{"compound": "Ta5Mn4Co", "space_group": "P4/mmm", "method": "PBEsol+DMFT", "maximum dynamically screened moment of a d shell in the paramagnetic state [Bohr magnetons]": 0.841, "largest instantaneous d-shell magnetic moment [Bohr magnetons]": 1.752, "quasiparticle mass enhancement": 1.889}
{"compound": "Ti3CoBi", "space_group": "P21/m", "method": "SG4", "density of states N(E) averaged over approximately EF ± 0.2 eV [states/eV per atom]": 1.137}
{"compound": "Sn2CdBr6", "space_group": "P-31m", "method": "r²SCAN+rVV10", "mean atomic volume [A^3/atom]": 32.5}
{"compound": "PrNi5", "space_group": "P6/mmm", "system": "ε_biax = +1.6% in the (0001) plane", "method": "PBEsol", "remark": "doubtful: the cells may differ in a second way, such as a distortion that only some of them made, so their differences needn't come from the stated change", "density of states N(E) averaged over approximately EF ± 0.2 eV [states/eV per atom]": 2.148}
{"compound": "CsCl-type iron monosilicide", "method": "OFR2", "mean atomic volume [A^3/atom]": 10.2}
{"compound": "Ca2Ag2GaSn3", "space_group": "Cm", "system": "at 0.5 GPa", "method": "PBEsol", "density of states N(E) averaged over approximately EF ± 0.2 eV [states/eV per atom]": 0.379, "Hill shear modulus [GPa]": 21.03, "E_Hill [GPa]": 56.49, "ν_VRH": 0.343, "polycrystalline longitudinal sound velocity [km/s]": 3.665, "polycrystalline shear wave velocity [km/s]": 1.792}
{"compound": "ordered Sn0.5Ge0.5Se", "space_group": "C2/m", "method": "AM05", "remark": "doubtful: it includes the strain energy of another functional's geometry", "formation energy from the elements [eV per atom]": -0.37}
{"compound": "Y2Cr2B3", "space_group": "C2/m", "system": "on the lattice of Y2Cr2C3", "method": "PBEsol", "density of states N(E) averaged over approximately EF ± 0.2 eV [states/eV per atom]": 0.699}
{"compound": "C16H8N2", "space_group": "P-1", "system": "pressurized to 1 GPa", "method": "HSE06+D3", "longest N bond length in the first coordination shell [Å]": 1.156, "relative volume change [%]": -7.346}
{"compound": "InSbSe4", "space_group": "P1", "method": "r²SCAN+D3(BJ)", "remark": "doubtful: it includes the strain energy of another functional's geometry", "formation energy from the elements [eV per atom]": -0.29}
{"compound": "FePdNi2N", "space_group": "P4/mmm", "method": "PBEsol", "unit-cell edge length a [Å]": 3.756, "c-axis length [Å]": 3.792, "mass per unit volume [g cm⁻³]": 9.117, "average nearest-neighbour interatomic distance [Å]": 2.037}
{"compound": "Mg2RuH6", "space_group": "Fm-3m", "system": "pressurized to 6 GPa", "method": "r2SCAN", "remark": "doubtful: two programs disagree under PBEsol", "directionally averaged hole effective mass (harmonic mean) [m_0]": 7.550}
{"compound": "PuNTe", "space_group": "P4/nmm", "method": "PBEsol", "mean atomic volume [A^3/atom]": 18.3}
{"compound": "Mg2RhCuO6", "space_group": "R3", "system": "under uniaxial strain of +3% in the [11-20] direction, other dimensions fixed", "method": "PBEsol", "E(ε) − E(0) [meV atom⁻¹]": 6.935, "σ (uniaxial, tension positive) [GPa]": 7.645}
{"compound": "LiMgFeO3", "space_group": "Imm2", "system": "+0.75% uniaxial strain along [001]", "method": "HSE06", "magnetic moment per atom [Bohr magnetons per atom]": 0.00}
{"compound": "W2RuAl3", "space_group": "R-3m", "method": "SevenNet-0 (machine-learned potential)", "minimum optical phonon frequency ω_min at the Γ point (imaginary modes negative) [1/cm]": 68.39}
{"compound": "Ba2YBiO2Te3", "space_group": "Cm", "method": "PBEsol", "remark": "doubtful", "directionally averaged hole effective mass (harmonic mean) [m_0]": 0.934}
{"compound": "germanium carbide", "space_group": "R3m", "method": "PET-OMAD-S (machine-learned potential)", "mean atomic volume [A^3/atom]": 11.9}
{"compound": "VMoPt4", "space_group": "Pmmm", "method": "MACE-MPA-0 (machine-learned potential)", "compression modulus [GPa]": 273}
{"compound": "Ti5CrMn6", "space_group": "Immm", "method": "r2SCAN", "mean atomic volume [A^3/atom]": 12.6}
{"compound": "vanadium(II) selenide", "space_group": "P63/mmc", "system": "ε_biax = +1.2% in the (10-10) plane", "method": "HISS", "remark": "not the ground state", "largest on-site spin moment [Bohr magnetons]": 2.756}
{"compound": "In3GaAl2Sb6", "space_group": "Pmm2", "method": "PET-MAD-S 1.6 (machine-learned potential)", "mean atomic volume [A^3/atom]": 32.1}
{"compound": "monochlorogermane", "space_group": "Cmc21", "method": "HSE06+D3", "longest Ge bond length in the first coordination shell [Å]": 1.515}
{"compound": "manganese fluorotitanate", "space_group": "R-3", "method": "TASK", "magnetic moment per atom [Bohr magnetons per atom]": 0.62}